Task: estimate the MGGAC result for a neutral Mn-on-Ti antisite in InMnTiS3 (Cmcm) (36-atom cell) (remark: not the ground state; doubtful).
Answer: electronic DOS in a window of about ±0.4 eV centered on the Fermi energy 0.303 states/eV per atom, spin polarisation of the electronic states near the Fermi level -51.44 %, total magnetization of the cell 30.1 μB and max. atomic spin moment ms 4.432 μB

Q: What does LDA give for a Sr dopant on a Ca site (14-fold site) in Ca9O2Sn3 (P-3m1, #164) (1 out of 18) (remark: doubtful: it includes the strain energy of another functional's geometry)?
A: The substitution energy is 0.26 eV.